Simulation summary

Hf2TlC MAX phase, In at the Tl position, substitution level 1/8 / r2SCAN / substitution energy E_sub -0.36 eV
Ti2CuAl3 (P63/mmc), (10-10) surface, 8.9 Å film / r2SCAN+D3(BJ) / DOS near EF (about ±0.2 eV) 0.622 states/eV per atom / spin polarization near the Fermi level -14.72 % / largest atomic spin magnetic moment 0.892 μ_B
Y8PtGe3Te4 (R-3m), Lu at the Y position (next to 3 Ge and 3 Te), substitution level 1/16 / r2SCAN / substitution energy E_sub 0.35 eV
La2GeI2 (P-3m1), two-dimensional structure, 1 layer thick / rVV10 / VBM depth below vacuum 4.96 eV
Ca4Ag3Bi (R-3m) / PBEsol / incompressibility 41 GPa
MgBeCd2Te4 (Cm) / HSE06 / theoretical minimum direct energy gap 2.219 eV
Pd5Au4Bi (P4/mmm) / r2SCAN / enthalpy of formation -0.12 eV/atom
ordered CdS0.75Te0.25 (Pm), Tl at the Cd position (site 2 of 4), substitution level 1/16 / r2SCAN+D4 / net spin magnetisation per cell 0.926 μ_B / largest atomic spin magnetic moment 0.189 μ_B
La2Cu4As3P (Amm2) / PBEsol / cell volume per atom 17.7 Å^3/atom
BaOsF6 (R-3), (11-20) surface, 11.2 Å film / r2SCAN / average nearest-neighbor distance 2.043 Å / separation of the film's two opposite outermost atomic planes 10.23 Å / closest atom–atom distance 1.888 Å
(110)-oriented TiIrCoAl surface (P4mm), t_film = 10.6 Å / SG4 (remark: doubtful: it includes the strain energy of another functional's geometry) / surface formation energy 1.95 J/m2
FeCoSn4 (I422) / HSE06 / theoretical VBM–CBM gap 0.00 eV
Ca3Sn2PbHg3O6Cl6 (Cm) / HSE06 / mixing energy relative to CaPbHgO2Cl2 and CaSnHgO2Cl2 in the Cm structure -4.140 meV/atom
In5GaPSb5 (Cm), Cd substituting for In (site 1 of 5), 1 in 15 / LDA / theoretical energy gap between occupied and unoccupied states 0.000 eV
TiS (P-6m2), N substituting for S, 1 in 18 / r2SCAN / substitution energy E_sub 1.46 eV
Mg4Pd3Au (R-3m), neutral Pd vacancy (site 2 of 2), 32-atom simulation cell / r2SCAN / mean outward relaxation of the nearest neighbours around the defect -0.032 Å / maximum displacement of a host atom from its unrelaxed position 0.051 Å
LaGaOSe2 (Pca21), neutral O vacancy, 40-atom simulation cell / HSE06 / theoretical largest gap near EF 1.018 eV / theoretical energy gap between occupied and unoccupied states 0.851 eV
Al4P2AsSb (P3m1), (11-20) surface, 4.0 Å film / HSE06 / theoretical minimum direct energy gap 2.729 eV
(10-10)-oriented BaAu5 surface (P6/mmm), t_film = 16.0 Å / r2SCAN+rVV10 / vacuum work function 4.53 eV
TaW3S7Te (P3m1) / TASK / DOS near EF (about ±0.4 eV) 0.193 states/eV per atom
TiSn2Pt2Se10, neutral Se vacancy (next to 1 Pt and 2 Sn) in a sheet, 30 atoms per supercell, pure elements as reference / optB88-vdW (remark: doubtful: it includes the strain energy of another functional's geometry) / energy of formation 1.36 eV
SrPdP (P213), In substituting for Pd, 1 in 8 / PET-OMat-S (machine-learned potential) / substitution energy E_sub 1.46 eV
SrCaSi (F-43m), neutral Ca-on-Sr antisite, 24-atom cell / HSE03 / theoretical largest gap near EF 0.717 eV / theoretical energy gap between occupied and unoccupied states 0.717 eV
(100)-oriented IrF4 surface (Fdd2), t_film = 14.0 Å / PBEsol / average nearest-neighbor distance 1.886 Å / separation of the film's two opposite outermost atomic planes 15.24 Å / closest atom–atom distance 1.833 Å